Simulation summary

crystal & space group & case & method & remark & surface energy σ [J/m2] \\
\hline
fluorite-type CoSi2 (111) & - & film thickness 12.2 Å & PBEsol & doubtful: it includes the strain energy of another functional's geometry & 1.73 \\
B2 NiAl (110) & Pm-3m & film thickness 22.5 Å & PET-OMat-S (machine-learned potential) & - & 1.57 \\
WNiO4 (001) & P2/c & film thickness 9.8 Å & PBEsol & - & 1.32 \\
NbVN2 (110) & Cmc21 & film thickness 3.9 Å & LDA & doubtful: it includes the strain energy of another functional's geometry & 3.18 \\
TiZrSr2O6 (100) & I4/m & film thickness 5.6 Å & rigid-ion Morse (force field) & - & 1.52 \\
rock-salt RbCl (001) & - & film thickness 9.8 Å & r²SCAN+D3(BJ) & doubtful: it includes the strain energy of another functional's geometry & 0.19 \\
Cd2STe & R3m & (11-20) surface, 8.9 Å film & PBEsol & doubtful: it includes the strain energy of another functional's geometry & 0.25 \\
rock-salt BaTe & Fm-3m & (110) surface, 9.8 Å film & PBE & doubtful: it includes the strain energy of another functional's geometry & 0.56 \\